First-principles data

orthorhombic Sr$_2$AgF$_6$ (Cmce) / r2SCAN / distance to the next valence band of its spin 0.00 eV / distance to the valence top of the other spin 0.62 eV
Cl6 Li2 Pu1 Rb1 (R-3) / r2SCAN+rVV10 / distance to the next valence band of its spin 0.18 eV / distance to the valence top of the other spin 2.65 eV
trigonal KSrUBr$_6$ (P$\bar{3}$1c) / r2SCAN+U / distance to the next valence band of its spin 0.00 eV / distance to the valence top of the other spin 2.47 eV
NaCo3H2P3O12 (C2/c) / r2SCAN+U / distance to the next valence band of its spin 0.01 eV
Tl4CaMn3F12 (Im-3m) / r2SCAN+U / distance to the next valence band of its spin 0.00 eV
cubic BaSrNiWO$_6$ (F$\bar{4}$3m) / r2SCAN+U / distance to the next valence band of its spin 0.00 eV
monoclinic Cd$_2$NiTeO$_6$ (P2$_1$/c) / r2SCAN+U / distance to the next valence band of its spin 0.00 eV
monoclinic Sr$_2$GaRuO$_6$ (C2/m) / r2SCAN / distance to the next valence band of its spin 0.28 eV
cubic Eu$_2$FeH$_6$ (Fm$\bar{3}$m) / r2SCAN / distance to the next valence band of its spin 0.00 eV / distance to the valence top of the other spin 1.63 eV
tetragonal MgCoCr$_4$O$_8$ (I$\bar{4}$m2) / r2SCAN+U / distance to the next valence band of its spin 0.06 eV
monoclinic K$_3$Tl$_3$OsO$_8$ (C2/m) / r2SCAN / distance to the next valence band of its spin 0.01 eV
tetragonal PbCoF$_4$ (I4$_1$/a) / r2SCAN+U / distance to the next valence band of its spin 0.15 eV
trigonal YCrTeO$_6$ (P$\bar{3}$1c) / r2SCAN+U / distance to the next valence band of its spin 0.00 eV
monoclinic Gd$_2$Ta$_2$O$_7$Cl$_2$ (C2/m) / r2SCAN / distance to the next valence band of its spin 0.00 eV
triclinic Na$_4$FeO$_4$ (P$\bar{1}$) / r2SCAN / distance to the next valence band of its spin 0.06 eV
MnPO4 (C2/c) / r2SCAN+U / distance to the next valence band of its spin 0.00 eV